Computed values

WMoSe2Te2 (P21/m), +1.6% biaxial strain in the (001) plane | PBE+D3(BJ) | volume 23.0 Å³ per atom